Calculated properties

HISS predicts that N on O's site with added H near the interface of amorphous Al2O3 on amorphous InGaZnO4 (6.6 Å into the amorphous InGaZnO4 from interface 2) (remark: one site in one model; a metastable level in HSE06; the passivant doesn't stay bonded at the defect; includes a wider rearrangement of the stack; an unsure charge correction; its depth differs with its charge; the same calculation in HSE06 missed its lab check) has a trap energy E$_T$ − E$_V$ for the +3/+2 transition, with respect to the a-InGaZnO$_4$ valence band of 1.20 eV.

TASK predicts that the oxygen vacancy with adjacent nitrogen substitution (2 N for 2 O) close to the interface of amorphous SiO$_2$ on amorphous InGaZnO$_4$ (model 2) (2.3 Å deep in a-InGaZnO$_4$, measured from interface 1) (remark: one site in one model; the glass itself may hold the carrier; involves a charge at which two N have bonded as N2 or its anion; the defect moves or rebonds away from this site; includes a wider rearrangement of the stack; an unsure charge correction; its depth differs with its charge; the same calculation in HSE06 missed its lab check) has a trap energy E$_T$ − E$_V$ for the +5/0 transition, with respect to the a-InGaZnO$_4$ valence band of 1.62 eV.

DFT (r2SCAN) predicts that Al_Ga defect near the interface between amorphous HfO$_2$ and the amorphous InGaZnO$_4$ beneath it (2.9 Å deep in a-InGaZnO$_4$, measured from interface 1) (remark: one site in one model; a metastable level in HSE06; the glass itself may hold the carrier; the same calculation in HSE06 missed its lab check) has a trap energy E$_T$ − E$_V$ for the +1/0 transition, with respect to the a-InGaZnO$_4$ valence band of 0.37 eV.